DFT results

Within r²SCAN with HSE06 band edges, the point defect Fe_Mg in trigonal Mg2SrN2 [P-3m1] is found to have a number of unpaired electrons in the +4 charge state of 2, a number of unpaired electrons in the +3 charge state of 3, a number of unpaired electrons in the +2 charge state of 4, a number of unpaired electrons in the +1 charge state of 5 and a number of unpaired electrons in the 0 charge state of 4.

Cr on Sr's site in rock-salt SrS [Fm-3m] was studied in HSE06, where its (+1/0) charge transition level above the VBM equals 1.33 eV, its (+1/0) charge transition level below the CBM equals 2.12 eV, its (0/−1) charge transition level above the VBM equals 2.85 eV and its (0/−1) charge transition level below the CBM equals 0.60 eV.

Within r²SCAN+rVV10, a random solid solution of Cr0.375Si0.625Se2 [P21/c] is found to have an E_form of -0.4 eV/atom.

Within DD-RSH-CAM, Br vacancy in C14H14BrNO5 [P21] is found to have a (0/−1) charge transition level above the VBM of 4.91 eV and a (0/−1) charge transition level below the CBM of 0.05 eV.

Within r2SCAN, the AuCu3-type Pd3Sc (110) surface (ScPd-terminated, with 2 Pd beneath) is found to have a work function Φ of 3.7 eV.

Within r2SCAN, the orthorhombic In4PtIrY2 (100) surface [Amm2] (In-terminated, with YPt beneath) is found to have a work function Φ of 4.1 eV.

Within r2SCAN, monoclinic Ti7Ga2O6 [C2/m] is found to have a calculated E_gap of 0.0 eV.

The (0001) surface of CaMg5As4 [P-3m1] (ending in half a plane of Mg over As, from the bulk band edges) was studied in HSE06, where its IP equals 4.0 eV.

the orthorhombic Na2S2O6·2H2O (001) surface [Pnma] (terminated by 2 H, with O beneath) was studied in r2SCAN, where its surface formation energy equals 0.3 J/m².

the tetragonal In2AuZr3 (100) surface [P4/mmm] (AuIn2-terminated, with 3 Zr beneath) was studied in r2SCAN, where its work function Φ equals 4.4 eV.

The point defect N_S in tetragonal Cd2HgMgS4 [I-42m] (in the growth regime where the defect forms most readily) was studied in r²SCAN+rVV10 with HSE06 band edges, where its defect formation energy ΔH_D,q (q = +3, E_F = E_V) equals 3.04 eV, its defect formation energy ΔH_D,q (q = +2, E_F = E_V) equals 3.09 eV, its defect formation energy ΔH_D,q (q = +1, E_F = E_V) equals 3.50 eV and its defect formation energy ΔH_D,q (q = -1, E_F = E_V) equals 4.95 eV.

the orthorhombic Ca5Sb2As2 (110) surface [Cmce] (terminated by a half layer of Ca, with Ca and Sb beneath, from the bulk band edges) was studied in HSE06, where its IP equals 3.6 eV.

F on Te's site in Bi2Te3 [C2/m] (site 4i at 0.43 0 0.14) was studied in DD-RSH-CAM, where its (+1/0) charge transition level above the VBM equals 0.41 eV and its (+1/0) charge transition level below the CBM equals 0.00 eV.

Within DD-RSH-CAM, the point defect Ba_Sb in monoclinic BaSb2Se4 [P21/c] (4e (0.4, 0.03, 0.59)) (remark: further charges may be stable) is found to have a (+1/−1) charge transition level above the VBM of 0.17 eV and a (+1/−1) charge transition level below the CBM of 1.57 eV.

The point defect Y_Hf in orthorhombic HfO2 [Pca21] (in the growth regime where the defect forms most readily) was studied in r²SCAN with HSE06 band edges, where its formation energy with the Fermi level at midgap equals -0.18 eV.

triclinic C18H18ClFeN [P-1] was studied in r²SCAN+rVV10, where its calculated minimum vertical gap between the valence and conduction bands equals 3.10 eV.